Calculated properties

With LDA, we obtain for ordered Hg0.2Cd0.8S0.6Se0.4 (space group R3m) (remark: doubtful: it includes the strain energy of another functional's geometry) a formation energy per atom of -0.5 eV atom⁻¹.

Calculations on ordered Na0.5Li0.5BF4 (space group Amm2) ((010) in-plane biaxial strain of -0.5%) with PBEsol yield a me* of 0.67 m0.

Calculations on ordered Hf0.25Zr0.75O2 (space group Cmmm) (under 2 GPa) with PET-MAD-S 1.6 (machine-learned potential) yield an average volume per atom of 11 Å3/atom.

Calculations on the strontium titanium oxide SrTiO3 (space group P4mm) with TPSS yield a computed bandgap energy of 2.1 eV. Experimentally, SrTiO3 (Pm-3m) has a band gap of 3.2 eV (298 K).

Calculations on the zinc thallium gallium oxide ZnTlGaO4 (space group R3m) (uniaxially strained by -1% along [11-20]) with PBE yield an average volume per atom of 13 Å3/atom.

Calculations on intermetallic W6IrPt (space group P4/mmm) with MACE-MPA-0 (machine-learned potential) yield a compression modulus of 286 GPa.

Calculations on the lutetium yttrium nickel silicide LuYNi4Si4 (space group C2/m) ((001) in-plane biaxial strain of -1.5%) with PBE yield an average volume per atom of 15 Å3/atom.

With PBE0, we obtain for the bismuth telluride Bi2Te3 (space group R-3m) a computed lowest direct bandgap of 1.063 eV. When it is measured, the smallest direct gap is 0.18 eV.

Calculations on ordered Ga0.75Al0.25Te0.125Se0.875 (space group P3m1) ((10-10) in-plane biaxial strain of +1%) with PBE+D3(BJ) yield an average volume per atom of 26 Å3/atom.

With PBEsol, we obtain for intermetallic Be2RuPt (space group P4/mmm) (remark: without LO-TO splitting) an ω_max(Γ) of 502 cm⁻¹.

Calculations on ZrSe2 (space group P-3m1) (-4.5% uniaxial strain along [11-20], other dimensions held) with PBE+D3(BJ) yield a mean nearest-neighbor separation of 2.658 Å, a minimum first-shell coordination distance d_min of Zr of 2.658 Å and a maximum distance from Zr to its first-shell neighbors of 2.682 Å.

With PBE, we obtain for TiF (space group P63mc) (at 10 GPa) (remark: doubtful: it includes the strain energy of another functional's geometry) an enthalpy with the P42/mmc phase taken as zero of -145.5 meV per atom.

With PBE, we obtain for the lanthanum oxide La2O3 (space group P6/mmm) ((0001) in-plane biaxial strain of -2%) a computed bandgap energy of 1.5 eV. When unstrained La2O3 (P-3m1) is measured, the band gap is 6.0 eV (approximate).

With PBE, we obtain for the zirconium niobium nitride ZrNbN2 (space group P-6m2) a density of states within about 0.2 eV of the Fermi energy of 0.393 states/eV per atom and an avg. Fermi velocity vF of 4.154 10⁵ m/s.

Calculations on PrCo6Ge6 (space group Cmcm) with PBE yield a lattice parameter along the a axis of 7.940 Å, a unit-cell edge length b of 17.80 Å and a lattice constant c of 5.139 Å.

Calculations on O5SbTa (space group I4mm) with MACE-MPA-0 (machine-learned potential) (remark: without LO-TO splitting) yield an ω_max(Γ) of 951 cm⁻¹.

With LDA, we obtain for the strontium tin iodide SrSnI2 (space group P-3m1) (remark: doubtful: it includes the strain energy of another functional's geometry) a formation energy per atom of -1.1 eV atom⁻¹.

With PBEsol, we obtain for BaSeTe (space group Fmmm) a hole effective mass (harmonic mean over directions) of 0.406 m0.

With PET-MAD-S 1.6 (machine-learned potential), we obtain for ordered GeSe0.25Te0.75 (space group C2/m) (under 4 GPa) an average volume per atom of 24 Å3/atom.

With LDA, we obtain for Ga2PI (space group R3m) (remark: doubtful: it includes the strain energy of another functional's geometry) a formation energy per atom of -0.2 eV atom⁻¹.

With PBE+SOC, we obtain for ordered Zn0.5Cd0.5Se (space group P3m1) a me* of 0.09 m0.

Calculations on SbOF (space group Pna21) with PBE+D3(BJ) yield a total energy with respect to the Pnma structure of 63.25 meV per atom.

With HSE06@PBE, we obtain for a sheet of Sn3S4Se2 (+1% biaxial strain in its plane) (remark: doubtful) an ionisation energy of 6.7 eV.

With RPBE, we obtain for a free-standing 2D crystal of iron bromide FeBr2 (+3% equibiaxial in-plane strain) a net magnetization of 1.3 μB per atom.

Calculations on the scandium lead carbide Sc3PbC (space group Pm-3m) with PBE yield a density of states within about 0.2 eV of the Fermi energy of 0.503 states/eV per atom.

Calculations on klockmannite CuSe (space group P63/mmc) (at 3 GPa) with PBEsol yield a lattice parameter along the a axis of 3.920 Å, a lattice constant c of 16.93 Å, a calculated density of 6.304 g/cm^3, a mean nearest-neighbor separation of 2.321 Å, a minimum first-shell coordination distance d_min of Cu of 2.263 Å and a maximum distance from Cu to its first-shell neighbors of 2.407 Å. In the lab, CuSe (covellite type (B18), P63/mmc) at ambient pressure shows a = 3.94, c = 17.25 Å. In the lab, CuSe (klockmannite, P63/mmc) at ambient pressure shows a density of 5.99 g/cm³ (natural mineral).

Calculations on a free-standing 2D crystal of ordered InSbSe0.5STe1.5 with PBE yield a work function Φ of 5.2 eV.

Calculations on the cadmium hafnium molybdenum oxide CdHfMoO6 (space group P312) with r2SCAN (remark: doubtful) yield an average distance from the Hf site to its 6 nearest neighbors of 2.062 Å.

Calculations on In2NPSr4 (space group Amm2) (uniaxially strained by -2% along [100]) with PBE yield a lattice parameter along the a axis of 5.447 Å, a unit-cell edge length b of 3.949 Å, a lattice constant c of 22.57 Å, a calculated density of 4.277 g/cm^3, a mean nearest-neighbor separation of 2.834 Å and a minimum first-shell coordination distance d_min of P of 2.861 Å.

Calculations on Hf3ZrN4 (space group Cmmm) (+1% uniaxial strain along [001]) with PBE yield an average volume per atom of 12 Å3/atom.

With GW (G0W0@PBE), we obtain for B2Ga2N3P (space group P3m1) a computed bandgap energy of 2.0 eV.

Calculations on marcasite-type OsP2 (space group Pnnm) with PBE (remark: doubtful) yield a static dielectric constant κ of 30.